When the SiGeO₄ ITW framework with CF₂ at 1 bridging sites is calculated with PBE perturbation theory, the n is 1.506.